Calculated properties

PtRhSr4(0 0 1) surface (No. 15), 11.1 Å film / WC / work function φ: 1.53 eV
orthorhombic B2Ru(1 0 0) surface, 18.5 Å film / GAM / work function φ: 4.89 eV